Simulation summary

Formula; System; Functional; Remark; Difference in gas-referenced transition-state energy between the covered and clean surfaces (covered − clean) [eV]
reaction Ir(cod)(Cp)* → Ir(cyclo[CCH2CH2CHCHCH2CH2CH])(Cp)* + H* on Ir(111) precovered with 1.2 (Cp) per nm²; 1.61 nm² cell, cod: 1,5-cyclooctadiene; RPBE//rev-vdW-DF2; it binds differently on the clean surface; -0.36
chd* → cyclo[CH₂CHCHCHCHCH]* + H* on the (111) facet of Rh precovered with 7.9 CO per square nanometre; 1.01 nm² cell, chd: 1,3-cyclohexadiene; r2SCAN+rVV10//rev-vdW-DF2; "the same calculation in rev-vdW-DF2 missed its lab check on clean surfaces' barriers; the slab's lower magnetic state isn't used; the clean surface's value is doubtful"; 0.44
O abstraction from HCOOH* to give CHOH* and O* on Ru(101̄5) bearing 1.8 PhEt per nm²; 1.69 nm² cell, PhEt: ethylbenzene; optB88-vdW//rev-vdW-DF2; "the same calculation in rev-vdW-DF2 missed its lab check on clean surfaces' barriers; the clean surface was searched harder than the layer; the clean surface's cell may differ in width"; 0.02